Formula	Space group	Case	Theory	Remark	Result
trigonal RuRh2Ga3	#164	ruthenium-site gold (Au_Ru), 25% Au	rev-vdW-DF2	-	electronic DOS in a window of about ±0.4 eV centered on the Fermi energy 0.340 states/eV per atom
tetragonal Ti2NbZn	#123	-	r2SCAN	-	unit-cell edge length a 4.065 angstrom; unit-cell parameter c 3.937 angstrom
MoTe2	-	Nb substituting for Mo in a sheet, 1 in 12	LDA	-	WF 5.28 eV
Fe2ZrO5	Cmcm	neutral O interstitial, 48-atom cell, from the pure elements	r2SCAN	-	E_form 0.78 eV
monoclinic BaTa2O6	#12	-	r2SCAN	-	V/N 15.7 Å^3/atom
monoclinic Y2CrMnO6(010) slab	#14	8.5 Å film	HSE06	not the ground state	conduction band minimum below the vacuum level 3.17 eV
trigonal Ba3ZrCr2O9	#164	neutral vacancy on the oxygen sublattice (V_O) (next to 2 Cr), 30-atom cell, from the pure elements	PBEsol	-	E_form 3.61 eV
tetragonal LaBiO2Te(100) slab	#107	6.1 Å film	HSE06	-	specific surface energy 0.88 J m-2
orthorhombic SnIn2GeP4	#42	neutral vacancy on the phosphorus sublattice (V_P) (site 1 of 2), 32-atom cell, from the pure elements	SOGGA	doubtful: it includes the strain energy of another functional's geometry	E_form 0.44 eV
monoclinic CaBiO2Cl	#11	-	sX-LDA	-	calculated electronic band gap 4.36 eV
tetragonal TaAu(110) slab	#123	12.2 Å film	HSE06	-	calculated electronic band gap 0.00 eV
La5PdCu2	Fmmm	neutral Pd vacancy, 32-atom cell, from the pure elements	PET-MAD-S 1.6 (machine-learned potential)	doubtful: it relaxed to a cell whose proportions differ from the given one's by over 8%	E_form 2.12 eV